DFT results

Q: What does DFT-PBEsol give for wurtzite cadmium(II) telluride (P63mc, No. 186) (+4.5% shear, axes [0001] and [11-20])?
A: The electron effective mass is 0.06 m_0.
When unstrained CdTe (zincblende, F-43m) is measured, the electron mass is 0.11 m_e (300 K).

Q: What does DFT-r2SCAN give for SmLuSi (I4/mmm, No. 139) (in the unit cell of SmScSi)?
A: The density of electronic states g(E) within roughly 0.2 eV on either side of the Fermi level is 1.530 states/eV per atom, the DOS spin polarization near E_F is 84.34 % and the maximum atom-resolved spin moment is 5.381 Bohr magnetons.

Q: What does DFT-PBEsol give for Fe4Ni (I4/m, No. 87)?
A: The maximum atom-resolved spin moment is 2.482 Bohr magnetons.

Task: estimate the M06-SX result for PbCdSeTe (P-4m2, No. 115).
Answer: computed E_g^dir 1.510 eV

Q: What does DFT-PBEsol give for ZnAu2Ga (P63/mmc, No. 194) (pressurized to 2.5 GPa)?
A: The volume per atom is 16.9 Å^3/atom.

Task: estimate the DFT-r2SCAN result for SrV2MoO8 (C2/m) (-2.25% biaxial strain in the (010) plane).
Answer: volume per atom 14.7 Å^3/atom

Q: What does DFT (LDA) give for PtTe2 (P-3m1) (+2% biaxial strain in the (0001) plane, other dimensions held)?
A: The density of electronic states g(E) within roughly 0.2 eV on either side of the Fermi level is 0.428 states/eV per atom, the average Fermi velocity is 5.326 10⁵ m/s, the strain energy per atom is 13.05 meV atom⁻¹ and the average in-plane stress (σ_xx + σ_yy)/2 (tensile > 0) is 4.225 GPa.

Q: What does evGW@r²SCAN give for Li3BiO4 (I-43m, No. 217)?
A: The computed E_g^dir is 4.043 eV and the median optical transition energy E_med is 10.39 eV.